Computed values

PBEsol ΔSCF on r²SCAN+rVV10 geometries run on pristine surface of amorphous InGaZnO4, surface Ga atom (bonded to 4 O, and to Cl of the adsorbate; 2.1 Å below the adsorbate-free surface's top heavy atom) beside intact adsorbed ZrCl4, coverage = 0.86/nm2 (remark: its lab check passed, but had no case like this; one small patch, and a learned potential made the glass) finished: EB(Ga 2p3/2) − EB(substrate Ga 2p3/2) = 0.53 eV